HSE06 (CP2K, on relaxed structures, cutoff ry: 1600, mesh: 1, test path: True) predicts that the interfacial B jump along Si(III)-O-Si(III) in Si(110)/SiO2 with a charge of +1 (structure E, across site 21, bridge angle 139°) has a migration energy barrier of 1.57 eV.
HSE06 (CP2K, on a learned potential's structure) predicts that model B of the Si(001)–SiO2 interface at a strain of -0.1% with one silicon atom moving along the O–Si⁴⁺–O unit around site 1 (Si–O–Si = 123° and 150°) has a migration energy barrier of 0 eV.